First-principles data

Rb<sub>2</sub>MgCdAs<sub>2</sub> (No. 115), on the lattice of K2MgCdAs2; HSEsol; calculated VBM–CBM gap: 1.3 eV
CdI2-type vanadium diiodide; r2SCAN+rVV10; calculated VBM–CBM gap: 1.9 eV
Sc<sub>2</sub>SiGe (No. 6); HSE06; calculated VBM–CBM gap: 0.0 eV
Ga<sub>4</sub>NP<sub>3</sub> (No. 25); HSEsol; calculated VBM–CBM gap: 0.6 eV